Simulation summary

Within rev-vdW-DF2, atomic H adsorbed on Al-terminated γ-TiAl(110) precovered with 15.3 Al per nm² (periodic surface cell of 1.37 square nanometres) is found to have a shortest H–Al bond length between adsorbate and surface of 1.60 Å.